DFT results

compound  space group  functional  strongest infrared line [cm-1]  strongest infrared line's intensity [km/mol]  total infrared intensity [km/mol]  highest polar longitudinal frequency [cm-1]
P4 Sr5  No. 64  r²SCAN+rVV10 and r²SCAN  180  1086  3953  280
Ba1 Ni2 O8 P2  No. 148  PBEsol+U  921  3947  8350  1136
Ba2 Bi1 O6 Yb1  No. 148  r²SCAN and PBEsol+U  550  2189  8227  634
RbEu3F10  Fm-3m  r²SCAN and HSE06  241  1544  4101  518
Ge2 Mg1 O5  No. 2  r2SCAN  451  646  5609  873
SrMgAsF  P4/nmm  r2SCAN  222  401  1248  351
tetracalcium trialuminate sulfate  No. 82  r2SCAN  849  3291  16414  1151
chalcopyrite zinc tin nitride  No. 122  r2SCAN  436  1104  3660  686
Ba2SrMoO6  C2/m  r2SCAN  527  1757  11552  701
delafossite copper(I) ferrite  -  r²SCAN+U and PBEsol+U  346  2024  2651  672
As6 Ca8 Sr1  No. 148  r²SCAN+rVV10 and r²SCAN  218  1960  4539  264
Ba1 La1 Mn1 Nb1 O6  No. 1  r²SCAN+U and HSE06  320  1382  11277  740
BaY2Se4  Cmcm  r²SCAN+rVV10 and r²SCAN  152  638  2231  255
Co2 Sb2 Sc1 Ta1  No. 31  r2SCAN  256  789  3243  310
Co(dca)2  No. 58  r²SCAN and HSE06  2257  4587  6608  2340
Sc2 Sr1 Te4  No. 62  r²SCAN+rVV10 and r²SCAN  199  730  3069  258